Calculated properties

According to r2SCAN, trigonal In3Ag2Co2Sb3 in P3m1, trigonal (at the lattice parameters of In3Cu2Co2Sb3) has a density of states within about 0.2 eV of the Fermi energy of 0.413 states/eV per atom, a G_Hill of 35.15 GPa, a VRH-averaged elastic modulus E of 96.48 GPa, a single-crystal elastic constant C11 of 163.3 GPa, a single-crystal elastic constant C12 of 119.3 GPa and a single-crystal elastic constant C13 of 96.63 GPa.

According to MGGAC, tetragonal ordered BaIn2.5Al1.5 in P-4m2, tetragonal (remark: doubtful) has a density of states within about 0.2 eV of the Fermi energy of 0.229 states/eV per atom.

At the HSE06 level, rhombohedral LaCuO3 ((0001) plane strained biaxially by -1%) shows a density of states within about 0.2 eV of the Fermi energy of 0.153 states/eV per atom.

At the PBEsol level, rhombohedral IrCu6 in R-3m, rhombohedral shows a density of states within about 0.2 eV of the Fermi energy of 0.412 states/eV per atom.